HSE06 predicts that a C-for-O substitution (C_O) in orthorhombic hafnium oxide (HfO2) (Pca2_1) (O site type: 4 × Hf at mean 2.18 Å, spin polarization 0 μB at q = +2 and 1 μB at q = +1, metastable minimum used for q = +2) (remark: such values missed their lab check) has a 0 K emission peak width (FWHM) for capture of a CBM electron by the +2 charge state of 0.55 eV and an emission linewidth at 0 K for hole capture by the +1 charge state of 0.53 eV.